{"compound": "hexagonal RhCo6Pt", "space_group": "P-6m2", "method": "PBEsol+SOC", "mean density of states in a window of roughly ±0.2 eV centred on EF [states/eV per atom]": 0.832, "highest spin magnetic moment among all atomic sites [Bohr magnetons]": 1.720, "magnitude of the largest atomic orbital magnetic moment [Bohr magnetons]": 0.080}
{"compound": "C12H8AgN5S3", "space_group": "C2", "method": "rVV10", "remark": "doubtful: it relaxed to a cell whose proportions differ from the given one's by over 8%", "enthalpy of formation [eV/atom]": 0.09}
{"compound": "monoclinic C7H3F2As", "space_group": "P2_1/m", "system": "at 2 GPa", "method": "HSE06+D3", "computed min. direct gap [eV]": 3.135}
{"compound": "cubic RaSrCaFeO6", "space_group": "F-43m", "method": "HSE06", "mean density of states in a window of roughly ±0.2 eV centred on EF [states/eV per atom]": 0.302, "spin polarization near the Fermi level [%]": -100, "highest spin magnetic moment among all atomic sites [Bohr magnetons]": 2.634}
{"compound": "trigonal AsSeBr", "space_group": "P3m1", "method": "r2SCAN+rVV10", "CBM effective mass [m0]": 0.43}
{"compound": "triclinic Pt7Co4", "space_group": "P-1", "method": "PBEsol", "net magnetization [μ_B/atom]": 0.90}
{"compound": "trigonal MgCu5S5Se", "space_group": "P3m1", "system": "+1.5% biaxial strain in the (0001) plane", "method": "HSE03", "computed VBM–CBM gap [eV]": 0.00}
{"compound": "trigonal AlPSnS", "space_group": "P3m1", "method": "HSE06+D3", "D_calc [g cm⁻³]": 3.501, "mean nearest-neighbour distance [Å]": 2.420, "lattice parameter along the a axis [Å]": 3.763, "c-axis length [Å]": 8.072, "Sn-site bond length averaged over the 4 nearest neighbours [Å]": 2.532}
{"compound": "α-nitrogen", "space_group": "Pa-3", "system": "at 2 GPa", "method": "HSE06+D3", "remark": "doubtful: two programs disagree under rev-vdW-DF2", "hole conductivity effective mass (directional harmonic mean) [m0]": 7.990}
{"compound": "V4Pd4AgAu3", "space_group": "C2", "system": "-0.5% biaxial strain in the (001) plane", "method": "r2SCAN", "remark": "doubtful", "E_strain [meV per atom]": 0.325, "mean biaxial stress (tension positive) [GPa]": -0.634}
{"compound": "monoclinic Ba2Ag2Zn4GaPb", "space_group": "C2", "system": "-2.4% uniaxial strain along [010], other dimensions held", "method": "r2SCAN", "mean density of states in a window of roughly ±0.2 eV centred on EF [states/eV per atom]": 0.406, "E_strain [meV per atom]": 3.067, "uniaxial stress (tension positive) [GPa]": -1.821}
{"compound": "hexagonal VGaO3", "space_group": "P6_3/mmc", "method": "MACE-MPA-0 (machine-learned potential)", "minimum optical phonon frequency ω_min at the Γ point (imaginary modes negative) [cm^-1]": 96.68}